A nickel interstitial (Ni$_\text{i}$) in zincblende gallium monoarsenide (charge 0, atom: As with 1 Ni at 2.39 Å and 4 Ga at 2.44 to 2.52 Å, 2.4 Å from the defect) was studied in HSE06 ΔSCF on r2SCAN geometries (remark: such values missed their lab check; one k-point can split like atoms by about 0.3 eV), where its As 3d core-level shift relative to the perfect crystal equals -0.08 eV.